Calculated properties

Compound; Case; Theory; Remark; Result
Ruddlesden-Popper Ba3Hf2O7; stress-free, space group I4/mmm, the ideal Ruddlesden-Popper cell's axes a ≤ b; r2SCAN+rVV10; not checked against measurements; average M–X–M angle between connected octahedra 179.0 deg
perovskite TbScO3; stress-free, space group Pnma, pseudocubic axes a ≤ b ≤ c; r2SCAN+rVV10; not checked against measurements; "average M–X–M angle between connected octahedra 140.4 deg; maximum deviation from 90° of the angles between lattice vectors 3.0 deg"
perovskite-type NaNbO3; stress-free, space group R3c, pseudocubic axes a ≤ b ≤ c; LDA; "not checked against measurements; functionals give different space groups"; "average M–X–M angle between connected octahedra 155.0 deg; maximum deviation from 90° of the angles between lattice vectors 0.9 deg"
Ruddlesden–Popper (RP) compound Ba2SnO4; stress-free, space group I4/mmm, the ideal Ruddlesden-Popper cell's axes a ≤ b; LDA; not checked against measurements; average M–X–M angle between connected octahedra 180.0 deg